Q: What does GGA-PBEsol give for the B20 CoSi(001) / about 10 Å of melt-quenched TiN / B20 CoSi(001) junction (the lowest in energy of 3 small samples, listed from the bottom up, close-packed rows parallel) (remark: the same calculation in r2SCAN missed its lab check; a learned potential made the glass; the film is partly ordered)?
A: The rigid W$_{sep}$ at the weakest rigid cut is 3.74 J m⁻², the relaxed work of separation at the weakest rigid cut is 2.61 J m⁻², the rigid work of separation (between the lower CoSi and the TiN) is 3.84 J/m² and the rigid work of separation (between the TiN and the upper CoSi) is 3.74 J/m².

Task: estimate the PBEsol ΔSCF on r2SCAN+rVV10 geometries result for an F atom (bonded to Hf of the surface) of intact adsorbed ClF3 on hydroxyl-covered monoclinic HfO$_{2}$($\bar{1}$11) with OH densities of 2.3 nm⁻² (terminal) and 2.3 nm⁻² (bridging) (adsorbed at a surface density of 0.76 × 10¹⁴ per cm²) (remark: not checked against measurements; partly dissociated, with a bond stretched by over 18%; at best metastable, as a reacted form is lower; less sure, as electrons probably drifted into a level that the hole pulls down).
Answer: F 1s binding energy shift vs. Cl-bonded F in gaseous ClF$_{3}$ (F–Cl bond length 1.71 Å) -2.94 eV

Q: What does r2SCAN+rVV10 give for tetragonal (P42/nmc) HfO$_{2}$ co-doped with Al on 6.25% and Ce on 3.12% of the cation sites, with compensating vacancies on 1.56% of the O sites (cell and ions relaxed to zero stress, single Hf$_{29}$Al$_{2}$CeO$_{63}$ SQS cell) (remark: this method missed its lab check; the tetragonal cell is distorted, and is tetragonal only on average)?
A: The energy referenced to the polar Pca21 structure is -0.6 meV per formula unit.

Task: estimate the PBEsol on r2SCAN geometries result for substitutional copper on an ruthenium site in a-Ru$_{50}$Ta$_{50}$ (mean across local environments, one per site) (remark: not checked against measurements; a learned potential made the glass; only 2 sites gave a value; sites were chosen for an easy hop of the host's atom).
Answer: E$_{bind}$ to an adjacent Ru vacancy (> 0 for attraction) -0.13 eV and E$_{m}$ (hop into adjacent Ru vacancy) 0.63 eV